First-principles data

DFT (r2SCAN) run on sodium bismuth fluoride NaBiF₆ (R-3, no. 148), Li_Na, 1 in every 4 substituted finished: substitutional energy = 0.05 eV
hybrid DFT (HSE06) run on ordered W₅Ge₀.₅Si₂.₅ (C2, no. 5), Ga_Si (next to 2 Ge and 8 W), 1 in every 10 substituted finished: substitutional energy = 0.41 eV
PET-OMat-S (machine-learned potential) run on lanthanum cobalt boride La₂Co₅B₄ (Fmmm, no. 69), Fe_Co (site 2 of 3), 1 in every 15 substituted finished: substitutional energy = 0.12 eV
hybrid DFT (HSE06) run on Mg8YAg4 (C2/m), Cd substituting for Mg (12-fold site), 1 in 16 (remark: doubtful: it includes the strain energy of another functional's geometry) finished: substitutional energy = -0.17 eV
DFT (LDA) run on TiCoGe (Pnma), Al substituting for Ge, 1 in 8 (remark: doubtful: it includes the strain energy of another functional's geometry) finished: substitutional energy = 0.81 eV
DFT (PBEsol) run on orthorhombic AgCNS, Mo_Ag, 1 in every 8 substituted finished: substitutional energy = 2.30 eV
DFT (r2SCAN) run on α-TeO₂, Cu_Te, 1 in every 16 substituted finished: substitutional energy = 3.64 eV
hybrid DFT (HSE06) run on Ba-Ga compound Ba₃Ga₅ (P6₃/mmc, no. 194), La_Ba (18-fold site), 1 in every 12 substituted finished: substitutional energy = 0.53 eV
hybrid DFT (HSE06) run on BaMnCO3F2 (P63/m), H substituting for O, 1 in 18 finished: substitutional energy = 5.17 eV
DFT (PBEsol) run on BaHfP2O8 (C2/m), As substituting for P, 1 in 6 finished: substitutional energy = 4.00 eV
MACE-MPA-0 (machine-learned potential) run on La4LuScO9 (Cm), N substituting for O (site 1 of 9), 1 in 18 finished: substitutional energy = 4.81 eV
DFT (r2SCAN) run on cobalt copper fluoride CoCuF₆ (R-3, no. 148), Fe_Co, 1 in every 4 substituted (remark: doubtful: the reference from which the result counts may be unsound) finished: substitutional energy = -2.79 eV
GAM run on Sr-Au-Ga compound SrAu₂Ga₂ (Cmme, no. 67), Al_Ga (5-fold site), 1 in every 12 substituted (remark: doubtful: it includes the strain energy of another functional's geometry) finished: substitutional energy = 0.56 eV
MACE-MPA-0 (machine-learned potential) run on AgZrPO5 (C2/c), Ge substituting for P, 1 in 4 finished: substitutional energy = 3.06 eV
MS-PBEl run on Ag2HgGeS3Se (Cm), Ga substituting for Hg, 1 in 4 (remark: doubtful: it includes the strain energy of another functional's geometry) finished: substitutional energy = -0.32 eV
DFT (PBEsol) run on Zr₂N₂Te (P-3m1, no. 164), Hf_Zr, 1 in every 12 substituted finished: substitutional energy = 0.05 eV